DFT-PBEsol run on CaF2 (space group Fm-3m), -1.5% biaxial strain in the (001) plane finished: density = 3.315 g/cm³, mean distance to the nearest neighbour = 2.334 Å, shortest distance from F to its first shell of neighbours = 2.334 Å, longest distance from F to its first shell of neighbours = 2.334 Å, strain normal to the (001) plane = 0.904 %; vs expt.: unstrained CaF2 (CaF2 type, Fm-3m): density = 3.18 g/cm³